LDA run on GaBNAs (#156) finished: near-Fermi-level density of states (DOS, window half-width ≈ 0.2 eV) = 0.224 states/eV per atom, average electron speed at the Fermi level = 10.10 10⁵ m/s
LDA run on Ba₂TaIrO₆ (#123), +1.5% (001) biaxial strain finished: near-Fermi-level density of states (DOS, window half-width ≈ 0.2 eV) = 0.332 states/eV per atom, strain-induced change in total energy = 8.276 meV atom⁻¹, average of the two in-plane principal stresses (tension taken as positive) = 6.377 GPa
r2SCAN+rVV10 run on In4C2Ge (R3m) finished: near-Fermi-level density of states (DOS, window half-width ≈ 0.2 eV) = 0.282 states/eV per atom
PBEsol run on Cd₃Al₂Pb₃C₂ (#187), at p = 3 GPa finished: near-Fermi-level density of states (DOS, window half-width ≈ 0.2 eV) = 0.407 states/eV per atom
PW91 run on RuNiAl2 (P4/mmm), -0.8% uniaxial strain along [001] finished: near-Fermi-level density of states (DOS, window half-width ≈ 0.2 eV) = 0.362 states/eV per atom, average electron speed at the Fermi level = 5.213 10⁵ m/s, strain-induced change in total energy = 0.645 meV atom⁻¹, longitudinal stress in uniaxial tension (+) or compression (−) = -2.038 GPa
PBEsol run on Nb2Mo5 (Fmmm), +2% uniaxial strain along [100] finished: near-Fermi-level density of states (DOS, window half-width ≈ 0.2 eV) = 0.532 states/eV per atom, strain-induced change in total energy = 6.419 meV atom⁻¹, longitudinal stress in uniaxial tension (+) or compression (−) = 6.778 GPa
WC run on CoAg (P-6m2), -3% uniaxial strain along [11-20] finished: near-Fermi-level density of states (DOS, window half-width ≈ 0.2 eV) = 1.125 states/eV per atom, average electron speed at the Fermi level = 3.055 10⁵ m/s, spin polarization near the Fermi level = -73.98 %, max. atomic spin moment m_s = 1.785 Bohr magnetons
LDA (VWN) run on Ti₂InC (#194), at p = 12 GPa finished: near-Fermi-level density of states (DOS, window half-width ≈ 0.2 eV) = 0.298 states/eV per atom
PBEsol run on CuAlSn (#107), in the unit cell of CuInSn finished: near-Fermi-level density of states (DOS, window half-width ≈ 0.2 eV) = 0.422 states/eV per atom, average electron speed at the Fermi level = 10.44 10⁵ m/s
PBEsol run on Ni₂AsBr (#187) finished: near-Fermi-level density of states (DOS, window half-width ≈ 0.2 eV) = 0.693 states/eV per atom, average electron speed at the Fermi level = 3.341 10⁵ m/s
PBE+U run on CuO (P42/mmc) finished: near-Fermi-level density of states (DOS, window half-width ≈ 0.2 eV) = 0.497 states/eV per atom, average electron speed at the Fermi level = 3.438 10⁵ m/s
WC run on Mn₃Ga (#223) (remark: not the ground state; doubtful) finished: near-Fermi-level density of states (DOS, window half-width ≈ 0.2 eV) = 1.438 states/eV per atom